- B19 TiPt (100) surface [Pmma], d_slab = 6.9 Å: GGA-PBEsol mean density of states in a window of roughly ±0.2 eV centred on E_F 1.220 states/eV per atom